Simulation summary

According to r²SCAN, CaY5Al3 (space group P63/mcm) has a closest Y–Al contact distance of 3.03 Å, a Ca–Ca nearest-neighbor distance of 3.35 Å and an Y–Y nearest-neighbor distance of 3.35 Å.
At the r²SCAN level, orthorhombic Ga₄IrNiSr₂ (space group Amm2) shows a closest Ni–Ga contact distance of 2.45 Å, a closest Ir–Ga contact distance of 2.55 Å, a closest Sr–Ni contact distance of 3.02 Å and a closest Sr–Ir contact distance of 3.06 Å.
According to r²SCAN, rhombohedral GaCu₁₈ (space group R-3) has a Cu–Cu nearest-neighbor distance of 2.52 Å and a closest Cu–Ga contact distance of 2.55 Å.
At the r²SCAN level, orthorhombic Co₄Mg₉Y₁₁ (space group Cmmm) shows a closest Mg–Co contact distance of 2.85 Å, a closest Y–Co contact distance of 2.86 Å and a closest Y–Mg contact distance of 3.18 Å.
According to r²SCAN+rVV10, monoclinic GaAgLiBr₅ (space group C2/c) has a closest Ga–Br contact distance of 2.32 Å, a closest Li–Br contact distance of 2.56 Å and a closest Ag–Br contact distance of 2.58 Å.
According to r²SCAN, trigonal SnGaSrH (space group P3m1) has a closest Ga–H contact distance of 1.72 Å, a closest Sr–H contact distance of 2.59 Å and a closest Ga–Sn contact distance of 2.67 Å.
According to r²SCAN+U, orthorhombic NaPuC₂O₆ (space group Pmc2₁) has a closest C–O contact distance of 1.28 Å, a closest Na–O contact distance of 2.30 Å and a closest Pu–O contact distance of 2.45 Å.
At the r²SCAN level, FeAl2B2 (space group P4/mbm) shows a B–B nearest-neighbor distance of 1.70 Å, a closest Fe–B contact distance of 2.23 Å and a closest Al–B contact distance of 2.24 Å.
According to r²SCAN, tetragonal Al₄Au₃NiCa₂ (space group P-4m2) has a closest Au–Al contact distance of 2.48 Å, a closest Ni–Al contact distance of 2.48 Å and a closest Ca–Au contact distance of 3.25 Å.
At the r²SCAN+U level, RbFePaO4 (space group Imma) shows a closest Pa–O contact distance of 2.04 Å, a closest Fe–O contact distance of 2.06 Å and a closest Rb–O contact distance of 2.60 Å.
According to r²SCAN+U+rVV10, FeC2O4·2H2O (space group C2/c) has a closest H–O contact distance of 0.98 Å, a closest C–O contact distance of 1.25 Å and a closest Fe–O contact distance of 2.10 Å.
According to r²SCAN, Rb2Zn(SeO3)2 (space group R-3m) has a closest Se–O contact distance of 1.70 Å, a closest Zn–O contact distance of 2.16 Å and a closest Rb–O contact distance of 2.96 Å.
According to r²SCAN+rVV10, triclinic C₂₀H₁₄N₂ (space group P-1) has a closest C–H contact distance of 1.08 Å, a C–C nearest-neighbor distance of 1.21 Å and a closest C–N contact distance of 1.33 Å.
At the r²SCAN level, SrAu2Ge (space group Cmcm) shows a closest Au–Ge contact distance of 2.61 Å and a closest Sr–Ge contact distance of 3.12 Å.
At the r²SCAN level, triclinic Ag₆S₂F₃ (space group P-1) shows a closest Ag–F contact distance of 2.14 Å and a closest Ag–S contact distance of 2.40 Å.
According to r²SCAN, rhombohedral TiAg₂I₆O₁₈ (space group R-3) has a closest I–O contact distance of 1.81 Å, a closest Ti–O contact distance of 1.96 Å and a closest Ag–O contact distance of 2.51 Å.